Simulation summary

Calculations on stannite-type InMn2CuSe4 (-2.25% biaxial strain in the (001) plane, other dimensions held) with PBEsol+DMFT yield a theoretical band gap of 1.08 eV.

With SOGGA, we obtain for RuLaSi3 (Fmm2) a volume of 17.5 Å³/atom.

Calculations on CuHfSi2 (P4/nmm) with MS-B86bl yield a volume of 15.0 Å³/atom.

With DFT-HSE06, we obtain for InBN2 (P-4m2) (at 4.5 GPa) a theoretical band gap of 2.07 eV.